According to DFT-PBEsol, a neutral Li interstitial in rutile GeO2 (P42/mnm) (24-atom cell) has a displacement d_max of the most displaced host atom of 0.165 Å.
According to SevenNet-0+D3(BJ) (machine-learned potential), monoclinic Al2GaSe5TeTl3 (Cm, #8) has a polycrystalline shear modulus in the Voigt-Reuss-Hill approximation of 9.93 GPa, a modulus of elasticity (Hill average) of 26.14 GPa, a highest Γ-point phonon frequency of the simulation cell of 384.6 cm^-1, an enthalpy of mixing ΔH_mix from the Cm end members Tl3Ga3Se5Te and Tl3Al3Se5Te of -10.86 meV atom⁻¹ and a VRH Poisson's ratio of 0.317.
At the DFT (LDA) level, La substituting for Sr (12-fold site) in Ruddlesden–Popper Sr3Ti2O7 (I4/mmm) (1 in 6) (remark: doubtful: it includes the strain energy of another functional's geometry) shows an energy of substitution of -0.71 eV.
According to SevenNet-0 (machine-learned potential), hexagonal ClFTi (P63/mmc, #194) has a formation energy of -2.02 eV atom⁻¹.
At the revPBE level, a (110) film of LaCu2In (about 7 Å thick, with Pd for the outermost In) shows a work function of 2.61 eV.
According to PBE+D4, the (10-10) surface of InGaS3 (R32) (7.4 Å film) has an electron affinity (EA) of 4.86 eV.
At the DFT-PBE level, tetragonal Al4CuRh (100) (I422, #97) (6.0 Å film) shows a γ_surf of 1.51 J/m2.
According to PET-MAD-S 1.6 (machine-learned potential), orthorhombic PdSiW (Fmm2, #42) has an average volume per atom of 14.2 Å³ per atom.
At the DFT-HSE06 level, Ge substituting for B in a sheet of AlBN2 (1 in 8) shows an electron affinity (EA) of 2.20 eV.
According to WC, the (11-20) surface of CoNiSi4 (R-3m) (5.7 Å film) has a work function of 4.81 eV.
At the DFT-PBE level, the In_Au defect in cubic Au2Na (Fd-3m, #227) (1 in 16) shows an a-axis length of 7.967 Å, an avg. dopant–NN distance (6 neighbors) of 2.801 Å and a change in average atomic volume of 1.170 %.
According to PBE0@PBE, the (100) surface of K2S3 (Cmc21) (10.7 Å film) has an electron affinity (EA) of 2.56 eV.